- Co₃MoSi₂ (space group #123): DFT (LDA) density of states N(E) averaged over approximately EF ± 0.2 eV 1.028 states/eV per atom, maximum local spin moment 0.000 μB
- C₁₂H₁₁Cl₃CoN₆ (space group #2), 1 GPa: PBEsol+SOC maximum local spin moment 2.396 μB, highest atom-resolved orbital moment mL in absolute value 0.164 μB
- MnPtCoAl (space group F-43m): HSE12s magnetic moment per atom 1.5 μB per atom
- C₃H₂₀Cl₂N₂O₅Pt (space group #2), 1 GPa: DD-r²SCANH calculated E_gap 5.6 eV
- Al₃NiCo₄ (space group #99): DFT-PBEsol magnetic moment per atom 0.6 μB per atom
- SnCu₁₄Mn (space group #123), at the lattice parameters of MnNi₁₄Sn: DFT-HSE06 calculated E_gap 0.0 eV
- SnZnS2 (space group P3m1): HSE06+D3(BJ) calculated lowest direct bandgap 0.777 eV
- InPd₂Ta (space group #123): HSE12s (remark: doubtful: the cell is unstable against strain in DFT) compression modulus 151 GPa
- Mn₅CrTi₆ (space group #65): MACE-MPA-0 (machine-learned potential) E_form -0.2 eV per atom
- Tl₄O₅Te (space group #87): DFT-HSE06 calculated E_gap 2.0 eV
- Re₃TiS₄Se₄ (space group #156): HISS calculated E_gap 0.0 eV
- Bi₂NiNb₆ (space group #189), at the lattice parameters of Mn₆NiBi₂: HISS density of states N(E) averaged over approximately EF ± 0.2 eV 0.561 states/eV per atom